Calculated properties

1. Pd2In [Pnma]: r2SCAN with spin–orbit coupling + Boltzmann transport (remark: the same calculation in r2SCAN missed its lab check) electron-phonon resistivity at 673 K along [100] 55.4 μΩ cm, electrical resistivity due to phonon scattering at 673 K, current along b 23.6 μΩ cm, ρc(673 K), phonon-limited 17.2 μΩ cm, average electrical resistivity over crystal directions at 673 K, phonon scattering only 25.3 μΩ cm
2. RuTiP [P-62m]: r2SCAN with spin–orbit coupling + Boltzmann transport (remark: the same calculation in r2SCAN missed its lab check; the lattice has imaginary phonons at 295 K in one or more functionals; the mean free path is too short for Boltzmann transport to be reliable) electron-phonon resistivity at 673 K along [100] 1050 μΩ cm, ρc(673 K), phonon-limited 284 μΩ cm, average electrical resistivity over crystal directions at 673 K, phonon scattering only 553 μΩ cm
3. GaPtSc [Pnma]: PBEsol + Boltzmann transport (remark: the same calculation in r2SCAN missed its lab check) electron-phonon resistivity at 673 K along [100] 53.4 μΩ cm, electrical resistivity due to phonon scattering at 673 K, current along b 63.2 μΩ cm, ρc(673 K), phonon-limited 102 μΩ cm, average electrical resistivity over crystal directions at 673 K, phonon scattering only 67.6 μΩ cm